{"formula": "EuZnGe", "sg": "P63/mmc", "case": "(10-12) surface, ending in ZnGe over 2 Eu", "xc": "r²SCAN", "E_vac − E_F [eV]": 3.6}
{"formula": "C4 N1 Ti5", "sg": "R-3m", "case": "(10-11) facet, terminated by half a layer of C over Ti and N", "xc": "r²SCAN", "E_vac − E_F [eV]": 4.0}
{"formula": "Co3InN", "sg": "Pm-3m", "case": "(100) surface, ending in Co2N over CoIn", "xc": "r²SCAN", "E_vac − E_F [eV]": 4.3}
{"formula": "Cu2InSeS2", "sg": "Cc", "case": "(010) surface, ending in InSe over CuS", "xc": "r²SCAN", "E_vac − E_F [eV]": 5.2}